Task: estimate the r²SCAN result for cleavage through a sheet of Zn on Al sites in the (111) plane of Al [Fm-3m] (3.63 Zn per nm² or 1 per 4 primitive cells of the plane, neutral cell, cut between atomic planes 2.30 Å apart) (remark: not checked against measurements).
Answer: Griffith work of fracture after relaxation (both fracture surfaces together) 1.839 J m-2